Simulation summary

At the PET-OMat-S (machine-learned potential) level, Pt4Al3GaGe4 [P-43m] shows a formation energy of -0.60 eV per atom.
At the PET-MAD-S 1.6 (machine-learned potential) level, Ge2Si3 [R3m] shows a formation energy of 0.01 eV per atom.
According to r2SCAN, AuAg5O4 [C2/m] has a density of states within about 0.4 eV of the Fermi level of 0.509 states/eV per atom, a highest zone-centre vibration of the computed cell of 591.9 cm⁻¹ and an energy of mixing from Au3O2 and Ag3O2 in the R-3m structure of -15.02 meV/atom.
According to MACE-MPA-0 (machine-learned potential), Zr2TiBa3O9 [P-3m1] has a formation energy of -3.33 eV per atom.
According to PBEsol, CuPt-ordered InSb0.5As0.5 [R3m] (remark: metallic, and in good metals electrons carry most of the heat; the lattice part leaves out scattering by electrons, so may be too high) has a lowest optical phonon at the zone centre (negative if imaginary) of 34.92 cm⁻¹, a mean lattice thermal conductivity at 300 K of 10.20 W/(m K), a lattice thermal conductivity across the c axis at 300 K of 10.17 W/(m K), a lattice thermal conductivity along the c axis at 300 K of 10.25 W/(m K) and a mean lattice thermal conductivity at 300 K with a single isotope of each element of 10.24 W/(m K).
At the AM05 level, Ca2Ba2SbTe2Cl [I4/mmm] (remark: doubtful: the cell and its end members may not have kept one structure) shows an energy of mixing from Ba4SbTe2Cl and Ca4SbTe2Cl in the I4/mmm structure of 45.97 meV/atom.
According to HSE06, MgZn4S4Se [Imm2] has a calculated smallest direct gap of 3.159 eV.
According to HSE06, Zr4InScN6 [C2/m] has a density of states within about 0.4 eV of the Fermi level of 0.176 states/eV per atom.
According to PET-MAD-S 1.6 (machine-learned potential), Ga2Al2AsSb3 [Pmm2] has a volume of 27.5 Å³ per atom.
At the evGW0@r2SCAN level, ordered In0.5Al0.5Sb [P3m1] (-0.75% biaxial strain parallel to (0001)) shows a calculated smallest direct gap of 1.272 eV.
At the PBEsol level, GaInAl2PSb3 [Amm2] shows a shear modulus (Hill average) of 26.46 GPa, a Young's modulus (Hill average) of 68.01 GPa, a highest zone-centre vibration of the computed cell of 355.5 cm⁻¹, an energy of mixing from In3GaPSb3 and Al3GaPSb3 in the Amm2 structure of 17.65 meV/atom, a Poisson's ratio (Hill average) of 0.285 and a Vickers hardness (empirical estimate) of 3.995 GPa.
At the optB88-vdW level, InGaAlAs3 [C2221] shows a calculated smallest direct gap of 0.496 eV.
According to PET-MAD-S 1.6 (machine-learned potential), Al5P3Se3 [Pmm2] has a shear modulus (Hill average) of 34.27 GPa, a Young's modulus (Hill average) of 85.68 GPa, a Poisson's ratio (Hill average) of 0.250, a longitudinal speed of sound in a polycrystal of 5.744 km/s, a transverse speed of sound in a polycrystal of 3.316 km/s and an elastic Debye temperature of 388.2 K.
At the HSE12s level, Al2Ni [Cmcm] shows a volume of 13.1 Å³ per atom.
According to r2SCAN+D3(BJ), HfS3 [P21/m] (+4.5% strain along the [010] axis, no transverse cell relaxation) has a lowest optical phonon at the zone centre (negative if imaginary) of 70.50 cm⁻¹.
According to r2SCAN, Ni3C [R-3c] (+2.4% biaxial strain in (0001), no Poisson relaxation) has a mean distance to the nearest neighbour of 1.885 Å, a shortest distance from Ni to its first shell of neighbours of 1.885 Å and a longest distance from Ni to its first shell of neighbours of 1.885 Å.
According to PBEsol, RhTiLiGe [F-43m] has a Poisson's ratio (Hill average) of 0.287, a longitudinal speed of sound in a polycrystal of 6.024 km/s, a transverse speed of sound in a polycrystal of 3.293 km/s and an elastic Debye temperature of 460.5 K.
At the PBEsol level, ZrLa3O [Pm-3m] shows a Drude plasma energy (mean over directions) of 4.150 eV, a resistivity times mean free path, ρλ (mean over directions) of 12.50 10⁻¹⁶ Ω m², a Poisson's ratio (Hill average) of 0.296, a longitudinal speed of sound in a polycrystal of 4.021 km/s, a transverse speed of sound in a polycrystal of 2.164 km/s and an elastic Debye temperature of 245.9 K.
Measurements on Si0.5Ge0.5 (alloy, amorphous) find an optical gap of 1.43 eV (film, hydrogenated a-Si,Ge:H, about 50 at.% Ge, magnetron sputtered, Tauc plot). At the r2SCAN level, zinc-blende Si0.5Ge0.5 (at p = 6 GPa) shows a calculated band gap of 0.67 eV.
According to evGW0@r2SCAN, AlTlCu2Se2S2 [P1] has a calculated band gap of 0.50 eV.
At the HSE06 level, Al2Rh3Fe [P4/mmm] shows a density of states within about 0.4 eV of the Fermi level of 0.242 states/eV per atom, a spin polarisation near the Fermi level of -36.98 % and a largest spin moment on one atom of 3.685 μB.
At the PBEsol level, CdHg4Se2Te3 [Imm2] (remark: without LO-TO splitting) shows a highest zone-center phonon of 171 cm⁻¹.
According to PBEsol, HgCd3S2Te2 [R3m] has a shear modulus (Hill average) of 14.45 GPa, a Young's modulus (Hill average) of 39.42 GPa, an elastic constant C11 of 71.96 GPa, an elastic constant C12 of 37.48 GPa, an elastic constant C13 of 34.14 GPa and an elastic constant C33 of 79.55 GPa.
According to r2SCAN+rVV10, ZnBaO2 [P3121] (uniaxial [1-100] strain of -2%) has a calculated band gap of 2.78 eV.